First-principles data

At the HSE12+SOC level, CaAuAg<sub>3</sub> in I4mm (constrained to the CaAuCd<sub>3</sub> lattice) shows a DOS within ~0.2 eV of E<sub>F</sub> of 0.332 states/eV per atom.

At the HSE level, PdAgSn<sub>6</sub> in R-3 shows a DOS within ~0.2 eV of E<sub>F</sub> of 0.382 states/eV per atom.

According to HSE, Hf3B2N in P-3m1 (-1.2% uniaxial strain along [0001]) has a DOS within ~0.2 eV of E<sub>F</sub> of 0.215 states/eV per atom, an energy relative to the unstrained structure of 1.836 meV per atom and a uniaxial stress σ (positive in tension) of -3.422 GPa.

At the GGA-PBEsol level, BaCuSn2 in Cmcm shows a DOS within ~0.2 eV of E<sub>F</sub> of 0.438 states/eV per atom, a G<sub>VRH</sub> of 30.36 GPa, an E<sub>VRH</sub> of 76.60 GPa, a polycrystalline Poisson's ratio ν (Hill average) of 0.262, a polycrystalline longitudinal sound velocity of 3.688 km s⁻¹ and a S-wave velocity of the polycrystalline material of 2.096 km s⁻¹.

According to DFT-LDA, Hf3SSeTe4 in P3m1 (+1.6% isotropic strain within the (0001) plane) has a DOS within ~0.2 eV of E<sub>F</sub> of 0.181 states/eV per atom.

At the HSE12 level, Fe6IrSi in R-3m shows a DOS within ~0.2 eV of E<sub>F</sub> of 0.145 states/eV per atom, a spin polarization around the Fermi energy of 49.63 % and a maximum spin magnetic moment on a single atom of 3.412 Bohr magnetons.

According to r²SCAN, HfW<sub>2</sub>TaC<sub>4</sub> in C2/m (constrained to the TiW<sub>2</sub>TaC<sub>4</sub> lattice) has a DOS within ~0.2 eV of E<sub>F</sub> of 0.233 states/eV per atom.

At the GGA-PBEsol level, BaLaFeTaO<sub>6</sub> in I-4 (ε_[100] = -0.8%, uniaxial) shows a DOS within ~0.2 eV of E<sub>F</sub> of 0.409 states/eV per atom, a spin polarization around the Fermi energy of -100 %, a maximum spin magnetic moment on a single atom of 3.566 Bohr magnetons, an energy relative to the unstrained structure of 0.489 meV per atom and a uniaxial stress σ (positive in tension) of -1.342 GPa.

At the HSE level, Fe<sub>4</sub>C<sub>3</sub>O in R-3m (remark: doubtful: the cell isn't fully relaxed) shows a DOS within ~0.2 eV of E<sub>F</sub> of 0.406 states/eV per atom, a spin polarization around the Fermi energy of -29.91 % and a maximum spin magnetic moment on a single atom of 3.712 Bohr magnetons.

At the HSE12s level, Au<sub>4</sub>Cu<sub>4</sub>Ge in I4/mmm shows a DOS within ~0.2 eV of E<sub>F</sub> of 0.229 states/eV per atom.

At the GAM level, AuPd2CuSn2 in P3m1 (-0.5% uniaxial strain along [1-100]) shows a DOS within ~0.2 eV of E<sub>F</sub> of 0.306 states/eV per atom, an energy relative to the unstrained structure of 0.135 meV per atom and a uniaxial stress σ (positive in tension) of -0.488 GPa.

According to GGA-PBEsol, In<sub>4</sub>AsSb<sub>3</sub> in I222 has a DOS within ~0.2 eV of E<sub>F</sub> of 0.412 states/eV per atom.

At the PBEsol+SOC level, Rh<sub>2</sub>AuGe in Fm-3m (constrained to the Rh<sub>2</sub>CuGe lattice) shows a DOS within ~0.2 eV of E<sub>F</sub> of 0.484 states/eV per atom, a ⟨v<sub>F</sub>⟩ of 4.119 10⁵ m/s, a G<sub>VRH</sub> of 41.78 GPa, an E<sub>VRH</sub> of 121.0 GPa, a C<sub>11</sub> of 436.0 GPa and a C<sub>12</sub> of 368.8 GPa.

According to r2SCAN+rVV10, body-centered cubic niobium has a DOS within ~0.2 eV of E<sub>F</sub> of 1.462 states/eV per atom and a ⟨v<sub>F</sub>⟩ of 5.833 10⁵ m/s.

According to GGA-PBEsol, Ru<sub>2</sub>RhAl<sub>3</sub> in P4/mmm has a DOS within ~0.2 eV of E<sub>F</sub> of 0.609 states/eV per atom.

At the r2SCAN+rVV10 level, NiAu5In4 in C2/m shows a DOS within ~0.2 eV of E<sub>F</sub> of 0.402 states/eV per atom.

At the revTPSS level, Pd<sub>5</sub>Au in P4/mmm shows a DOS within ~0.2 eV of E<sub>F</sub> of 1.706 states/eV per atom.

At the r2SCAN+rVV10 level, CaNiSi<sub>2</sub> in P6<sub>3</sub>/mmc shows a DOS within ~0.2 eV of E<sub>F</sub> of 0.295 states/eV per atom.

According to r²SCAN, Fe<sub>2</sub>Pt in C2/m has a DOS within ~0.2 eV of E<sub>F</sub> of 0.635 states/eV per atom, a spin polarization around the Fermi energy of -56.63 % and a maximum spin magnetic moment on a single atom of 3.059 Bohr magnetons.

According to r²SCAN, Sc2InS in P63/mmc has a DOS within ~0.2 eV of E<sub>F</sub> of 0.504 states/eV per atom, a G<sub>VRH</sub> of 50.68 GPa, an E<sub>VRH</sub> of 126.0 GPa, a C<sub>11</sub> of 135.0 GPa, a C<sub>12</sub> of 42.14 GPa and a C<sub>13</sub> of 59.58 GPa.

According to DFT-LDA, Pd<sub>3</sub>Sn in Fm-3m has a DOS within ~0.2 eV of E<sub>F</sub> of 0.410 states/eV per atom and a ⟨v<sub>F</sub>⟩ of 8.456 10⁵ m/s.

At the r²SCAN level, ScZr<sub>5</sub> in Cm (at 0.5 gigapascals) shows a DOS within ~0.2 eV of E<sub>F</sub> of 0.714 states/eV per atom.

According to GGA-PBEsol, SrMgZn2Ga2 in P-3m1 (on the lattice of SrMgAg2Ga2) has a DOS within ~0.2 eV of E<sub>F</sub> of 0.419 states/eV per atom.

According to LAK, Zr<sub>3</sub>NbAl<sub>2</sub>C<sub>2</sub> in P3m1 (constrained to the Zr<sub>3</sub>NbIn<sub>2</sub>C<sub>2</sub> lattice) has a DOS within ~0.2 eV of E<sub>F</sub> of 0.365 states/eV per atom.

At the WC level, NbAlHfN3 in No. 156 shows a DOS within ~0.2 eV of E<sub>F</sub> of 0.180 states/eV per atom.

According to r²SCAN, Zr<sub>2</sub>MoSb in P4/mmm has a DOS within ~0.2 eV of E<sub>F</sub> of 0.619 states/eV per atom and a ⟨v<sub>F</sub>⟩ of 4.368 10⁵ m/s.

At the rev-vdW-DF2 level, MoTiTe<sub>4</sub> in P2/m (constrained to the HfTiTe<sub>4</sub> lattice) shows a DOS within ~0.2 eV of E<sub>F</sub> of 0.833 states/eV per atom, a spin polarization around the Fermi energy of -3.93 % and a maximum spin magnetic moment on a single atom of 0.395 Bohr magnetons.

According to WC, CrPt<sub>5</sub>As in P4/mmm has a DOS within ~0.2 eV of E<sub>F</sub> of 0.836 states/eV per atom, a spin polarization around the Fermi energy of 76.55 % and a maximum spin magnetic moment on a single atom of 2.887 Bohr magnetons.

At the rev-vdW-DF2 level, Ta<sub>2</sub>Te<sub>3</sub> in C2/m (ε_[010] = -0.5%, uniaxial) shows a DOS within ~0.2 eV of E<sub>F</sub> of 0.480 states/eV per atom, an energy relative to the unstrained structure of 0.173 meV per atom and a uniaxial stress σ (positive in tension) of -0.364 GPa.

At the SOGGA11 level, Ni3Sn-type Ti<sub>3</sub>In (+1% isotropic strain within the (0001) plane) shows a DOS within ~0.2 eV of E<sub>F</sub> of 1.071 states/eV per atom, an energy relative to the unstrained structure of 1.465 meV per atom and a mean in-plane normal stress in the tension-positive convention of 1.832 GPa.

At the DFT-LDA level, Mo<sub>4</sub>IrRhNi<sub>2</sub> in P4/mmm shows a DOS within ~0.2 eV of E<sub>F</sub> of 0.902 states/eV per atom.

According to r2SCAN+rVV10, Y<sub>2</sub>CrRu<sub>2</sub> in Immm has a DOS within ~0.2 eV of E<sub>F</sub> of 0.819 states/eV per atom.